Simulation summary

compound; symmetry; system; functional; remark; result; measured
nitratine (NaNO₃); -; under 2 GPa; DFT-PBEsol; -; change in cell volume -6.030 %; -
Mn2Ga2O5; Ima2; -; DFT (r2SCAN); -; total magnetic moment per atom 0.0 μB per atom; -
CuPt-ordered In₂PAs; -; -; DFT (r2SCAN); -; calculated minimum direct band gap 0.538 eV; -
211 MAX phase Nb₂AlC; -; (11-20) in-plane biaxial strain of +1.6%, no out-of-plane cell relaxation; PET-OMAD-S (machine-learned potential); -; "strain energy 8.647 meV atom⁻¹; mean biaxial stress (tension positive) 5.827 GPa"; -
KTe₂O₆; Fd-3m; -; DFT-PBE; without LO-TO splitting; maximum zone-center phonon frequency (no LO-TO splitting) 549 1/cm; -
MoCrSi2; P21; -0.8% biaxial strain in the (001) plane; revPBE; -; "DOS within ~0.2 eV of EF 0.848 states/eV per atom; spin polarization near EF 10.68 %"; -
Fe3Ni2; P4/mmm; -; DFT-PBE; -; "DOS within ~0.2 eV of EF 0.683 states/eV per atom; spin polarization near EF -37.37 %; highest spin moment of any atom 2.634 Bohr magnetons"; Fe0.6Ni0.4 (alloy, Fm-3m): ordered moment = 2.44 μB (polycrystal, for Fe, 298 K, disordered, neutron scattering)
SnGeTi₄O₁₂; C2; -; DFT-PBEsol; -; "calculated density 2.999 g cm⁻³; average nearest-neighbour interatomic distance 1.793 angstrom; a-axis length 15.01 angstrom; unit cell dimension b 5.595 angstrom; lattice parameter c 9.461 angstrom; lattice parameter β (conventional cell) 126.7 °"; -
Sr₂GeCrO₆; P-3m1; -; HSE03; -; total magnetic moment per atom 0.2 μB per atom; -
CdSe; P3₂21; -; hybrid DFT (HSE06); -; calculated minimum direct band gap 1.418 eV; CdSe (wurtzite, P63mc): band gap = 1.75 eV (300 K)
In₂AlPAs₂; Cm; under 3 GPa; DFT-PBEsol; -; calculated minimum direct band gap 0.987 eV; -
BiInGa₂O₆; P-3m1; -; hybrid DFT (HSE06); -; calculated energy band gap 2.1 eV; -